DFT results

- AgCuI2 (space group P-4m2): DFT-PBE maximum phonon frequency at Γ (simulation cell) 122.3 1/cm
- HgS2Sn (space group R3m), freestanding sheet, 1L: rev-vdW-DF2 (remark: doubtful) work function 5.89 eV
- B2Ba2CaO6 (space group C2/m): HSE06@PBE calculated minimum direct band gap 5.999 eV
- rocksalt ClK: DFT-PBE calculated widest band gap in the vicinity of the Fermi level 5.043 eV, calculated gap between the highest occupied and lowest unoccupied levels 5.043 eV; vs measured: band gap 8.5 eV (rock-salt, approximate)